First-principles data

DFT-r2SCAN run on amorphous InGaZnO4 (cooled at 270 K/ps), O atom (bonded to 2 In and 2 Zn; 3.20 Å from the defect) at interstitial H (charge -1; as a hydroxyl; nearest metals Zn at 2.5 Å, Ga at 2.6 Å, Zn at 2.6 Å, Ga at 2.8 Å and In at 2.8 Å) (remark: such values missed their lab check; a learned potential made the glass; it may ionize in a larger cell; metals trap two of the electrons, and in HSE06 such forms are almost never as stable as charge +1; the sign means little, as η is near 1) finished: C_Q (e²qQ/h) of ¹⁷O = -2.09 MHz, asymmetry ηQ of the quadrupole coupling tensor = 0.93